Computed values

1. orthorhombic TaFeB2 in Pnma: r2SCAN calculated band gap 0.00 eV
2. orthorhombic Ga5NSb4 in Imm2: revTPSS (remark: doubtful: it includes the strain energy of another functional's geometry) formation energy 0.01 eV/atom